Computed values

Crystal & Symmetry & Case & Theory & Remark & Result \\
\hline
α-quartz silicon dioxide & #154 & substitutional Mg impurity at the Si site paired with Na at an interstitial site, charge 0, spin 1/2, about C1 symmetry, nucleus: O with 2 Si at 1.62 Å, 2.6 Å from the atom with the most spin & HSE06 & - & ¹⁷O A$_{iso}$ -8.83 MHz; ¹⁷O anisotropic hfi parameter (A∥ − a)/2 -5.86 MHz; ¹⁷O C$_{Q}$ -5.27 MHz; quadrupolar asymmetry parameter η$_{Q}$ 0.08; atomic spin population (Voronoi partitioning) 0.031 electrons; s-projected spin magnetization within the atom's PAW sphere 0.001 electrons \\
monoclinic hafnia & #14 & substitutional Lu impurity at the Hf site paired with a substitutional Nb impurity at the Hf site, charge +1, spin 1/2, about C1 symmetry, nucleus: O with 3 Hf at 2.03 to 2.16 Å, 2.74 Å from the atom with the most spin & r2SCAN on HSE06 geometries & in a test radical the isotropic part was over 25% off the all-electron value & ¹⁷O A$_{iso}$ -13.9 MHz; ¹⁷O anisotropic hfi parameter (A∥ − a)/2 -13.6 MHz \\
periclase (magnesia) & - & substitutional B impurity at the Mg site paired with a substitutional Ti impurity at the Mg site, charge +2, spin 1/2, about C1 symmetry, nucleus: O with 1 Ti at 2.01 Å and 4 Mg at 2.02 to 2.11 Å, 2.01 Å from the atom with the most spin & PBEsol on HSE06 geometries & - & ¹⁷O A$_{iso}$ 3.24 MHz; ¹⁷O anisotropic hfi parameter (A∥ − a)/2 -3.57 MHz; ¹⁷O C$_{Q}$ -0.93 MHz; atomic spin population (Voronoi partitioning) 0.021 electrons \\
ordered Hf$_{0.5}$Zr$_{0.5}$O$_{2}$ & #7 & substitutional La impurity at the Zr site paired with a substitutional Si impurity at the Hf site, polar orthorhombic phase, Hf and Zr in alternate (001) planes, charge 0, spin 1/2, about C1 symmetry, nucleus: O with 1 Si at 1.70 Å, 2 Zr at 2.27 to 2.41 Å and 1 Hf at 2.71 Å, 2.59 Å from the atom with the most spin & PBEsol on HSE06 geometries & a lower, rearranged state exists & ¹⁷O A$_{iso}$ -3.23 MHz; ¹⁷O anisotropic hfi parameter (A∥ − a)/2 -4.72 MHz; ¹⁷O C$_{Q}$ -3.67 MHz; atomic spin population (Voronoi partitioning) 0.027 electrons \\
alpha-Al2O3 & R-3c & Be on Al's site, charge 0, spin 1/2, about C1 symmetry, nucleus: O with 3 Al at 1.79 to 1.86 Å, 2.7 Å from the atom with the most spin & r2SCAN on HSE06 geometries & in a test radical the isotropic part was over 25% off the all-electron value & ¹⁷O A$_{iso}$ -4.97 MHz; ¹⁷O anisotropic hfi parameter (A∥ − a)/2 -5.98 MHz \\
monoclinic zirconium dioxide & - & substitutional N impurity at the O site paired with a substitutional Ti impurity at the Zr site, charge +2, spin 1/2, on the O site with 3 Zr at a mean 2.09 Å, about C1 symmetry, nucleus: O with 3 Zr at 2.05 to 2.14 Å, 2.83 Å from the atom with the most spin & DD-PBE0 on HSE06 geometries & - & ¹⁷O A$_{iso}$ -4.93 MHz; ¹⁷O anisotropic hfi parameter (A∥ − a)/2 -2.80 MHz; ¹⁷O C$_{Q}$ -0.80 MHz; atomic spin population (Voronoi partitioning) 0.015 electrons \\
wurtzite zinc(II) oxide & #186 & substitutional Ga impurity at the Zn site paired with a substitutional N impurity at the O site, charge +1, spin 1/2, about Cs symmetry, nucleus: O with 1 Ga at 1.88 Å and 3 Zn at 2.02 to 2.04 Å, 3.03 Å from the atom with the most spin & PBEsol on HSE06 geometries & - & ¹⁷O A$_{iso}$ -0.16 MHz; ¹⁷O anisotropic hfi parameter (A∥ − a)/2 -2.09 MHz; ¹⁷O C$_{Q}$ -1.75 MHz; atomic spin population (Voronoi partitioning) 0.011 electrons \\
zircon-type hafnium orthosilicate & - & substitutional Mn impurity at the Hf site, charge -1, spin 2, about C2v symmetry, nucleus: O with 1 Si at 1.60 Å and 1 Hf at 2.01 Å, 2.58 Å from the atom with the most spin, mean of 2 alike & r2SCAN on HSE06 geometries & in a test radical the isotropic part was over 25% off the all-electron value & ¹⁷O A$_{iso}$ -4.09 MHz; ¹⁷O anisotropic hfi parameter (A∥ − a)/2 -1.49 MHz \\
hexagonal lanthana & #164 & substitutional N impurity at the O site paired with a substitutional Y impurity at the La site, charge 0, spin 1/2, on the O site with 6 La at a mean 2.73 Å, about Cs symmetry, nucleus: O with 4 La at 2.36 to 2.45 Å, 5.01 Å from the atom with the most spin, mean of 2 alike & DD-PBE0 on HSE06 geometries & - & ¹⁷O A$_{iso}$ -2.22 MHz; ¹⁷O anisotropic hfi parameter (A∥ − a)/2 -1.15 MHz; ¹⁷O C$_{Q}$ -0.54 MHz; atomic spin population (Voronoi partitioning) 0.006 electrons \\
β-gallium(III) oxide & #12 & substitutional Zn impurity at the Ga site paired with Li at an interstitial site, charge +2, spin 1, on the Ga site with 4 O at a mean 1.84 Å, about Cs symmetry, nucleus: O with 1 Li at 1.89 Å and 2 Ga at 1.89 to 2.02 Å, with the most spin, mean of 2 alike & HSE06 & - & ¹⁷O A$_{iso}$ -36.2 MHz; ¹⁷O anisotropic hfi parameter (A∥ − a)/2 -59.7 MHz; ¹⁷O C$_{Q}$ -11.8 MHz; quadrupolar asymmetry parameter η$_{Q}$ 0.55; atomic spin population (Voronoi partitioning) 0.775 electrons; s-projected spin magnetization within the atom's PAW sphere 0.015 electrons \\
rutile GeO2 & P42/mnm & Mn on Ge's site, charge 0, spin 3/2, about D2h symmetry, nucleus: O with 3 Ge at 1.87 to 1.91 Å, 3.45 Å from the atom with the most spin, mean of 4 alike & DD-PBE0 on HSE06 geometries & - & ¹⁷O A$_{iso}$ -1.33 MHz; ¹⁷O anisotropic hfi parameter (A∥ − a)/2 -0.34 MHz; ¹⁷O C$_{Q}$ 7.99 MHz; atomic spin population (Voronoi partitioning) 0.004 electrons \\
tetragonal STO & - & substitutional Cr impurity at the Ti site, charge +1, spin 1/2, about C1 symmetry, nucleus: O with 1 Ti at 1.83 Å, 1 Cr at 2.11 Å and 4 Sr at 2.70 to 2.77 Å, 2.11 Å from the atom with the most spin & DD-PBE0 on HSE06 geometries & some of the distortion may be the host's own & ¹⁷O A$_{iso}$ -1.04 MHz; ¹⁷O anisotropic hfi parameter (A∥ − a)/2 -1.66 MHz; ¹⁷O C$_{Q}$ -1.76 MHz; atomic spin population (Voronoi partitioning) 0.008 electrons \\